With DFT-HSE06, we obtain for MgCu2SiTe4 (I-42m) an E_f of -0.41 eV/atom. Calculations on Hf6CrSn2 (No. 189) with DFT-r2SCAN yield an E_f of -0.23 eV/atom. Calculations on CuPd4In (Cmmm) with PET-OMat-S (machine-learned potential) yield an E_f of -0.31 eV/atom. Calculations on BaRh3Zn2 (No. 191) with DFT-r2SCAN yield an E_f of -0.35 eV/atom. With mBEEF, we obtain for Ta2MnS2Se4 (P3m1) (remark: doubtful: it includes the strain energy of another functional's geometry) an E_f of -0.64 eV/atom. Calculations on Al7GaP2As6 (No. 25) with DFT-PBEsol yield an E_f of -0.45 eV/atom. Calculations on La2Mo2Al2C (No. 12) with MACE-MPA-0 (machine-learned potential) yield an E_f of -0.25 eV/atom. With DFT (LDA), we obtain for In5P3As2 (No. 5) (remark: doubtful: it includes the strain energy of another functional's geometry) an E_f of -0.21 eV/atom.